Simulation summary

[SevenNet-0 (machine-learned potential)] CuInO2 (space group R3m): formation energy = -0.92 eV/atom